Simulation summary

HSE06 on r²SCAN geometries predicts that a Zn atom (neighbours O at 1.97, 2.01, 2.02 and 2.24 Å; nearest metal Ga at 2.97 Å; 2.05 Å from the defect) at an O vacancy holding one H (charge 0; as H on metal; the missing O was bonded to 1 In, 2 Ga and 1 Zn; nearest metals Ga at 1.9 Å, Zn at 2.1 Å, Ga at 2.5 Å, In at 2.7 Å and Ga at 3.3 Å) in In-Ga-Zn oxide (amorphous, 2:3:1 metal atomic ratio) (remark: a learned potential made the glass; it may ionize in a larger cell; this form is never the stable one in HSE06) has a s-channel spin population in the atom's projector augmented-wave sphere of 0.037 electrons, a spin-up minus spin-down p occupancy of the atom's PAW sphere of 0.026 electrons and a spin-up minus spin-down d occupation in the atom's PAW sphere of 0.006 electrons.
HSE06 on r²SCAN geometries gives an H atom (neighbours Ga at 1.61 Å (which has 3 O), In at 2.33 Å (4 O); nearest O at 2.37 and 2.56 Å) at an O vacancy with one H 2.8 Å away (charge 0; as H on metal; the missing O was bonded to 1 In and 2 Ga; the metals nearest to the vacant site are Ga at 2.1 Å, In at 2.2 Å, Ga at 2.6 Å, In at 2.8 Å and Ga at 3.2 Å) in amorphous InGaO_x (In/Ga = 1/5) (remark: a learned potential made the glass; this form is never the stable one in HSE06) a s-channel spin population in the atom's projector augmented-wave sphere of 0.006 electrons.